First-principles data

MgNiTiO(PO4)2 [Pnma] | r2SCAN+U | formation energy: -2.63 eV atom⁻¹
BaPt3P2 [C2/m] | r2SCAN meta-GGA | formation energy: -0.95 eV atom⁻¹
C2H7N5O4 [P2_1/c] | r2SCAN+rVV10 | average QTAIM atomic volume of C: 6.0 Å3 | average QTAIM atomic volume of H: 3.0 Å3 | average QTAIM atomic volume of O: 15.0 Å3 | average QTAIM atomic volume of N: 12.2 Å3
Rh2Pd3Pt3 [Immm] | r2SCAN meta-GGA | mean Rh spin moment together with the spin it induces in its surroundings: 1.16 Bohr magnetons